First-principles data

rev-vdW-DF2 predicts that the band of the Hf-O stretch of O bonded to C and Hf (mixed with the skeletal bend at O bonded to C and Hf; one mode per cell) at the reacting site after the step O-HfCl3* + glycol → O-HfCl2(OCH2CH2OH)* + HCl (earlier: HfCl4 binds at O-H and loses Cl as HCl) on α-cristobalite SiO2(101) with 4.9 single silanols per nm² (1.6 nm² cell) (remark: such values missed their lab check in r2SCAN+rVV10; the product may have lower forms) has a harmonic normal-mode frequency of 519 1/cm.